DFT results

Compound; Symmetry; Functional; Shear modulus G [GPa]; Young modulus [GPa]; Lateral contraction ratio ν; Density ρ [g/cm3]; Bulk modulus (K) [GPa]; Universal anisotropy index (5G_V/GR + KV/KR − 6)
Rb3PtH5; P4/mbm, tetragonal; DFT (r2SCAN); 8.4; 21.7; 0.29; 4.25; 16.6; 0.45
Na2ZnGeS4; I-4; DFT (r2SCAN); 10.8; 29.5; 0.36; 2.85; 31.1; 8.2